r2SCAN meta-GGA run on ZrSb (Cmcm) (remark: the magnetic order is undecided) finished: max. atomic moment = 0.08 μB, magnetic polarization J = 0.03 T, magnitude of the spin polarization at the Fermi level = 28 %, energy by which FM order is favored over the best competing order = 0.0 meV per magnetic atom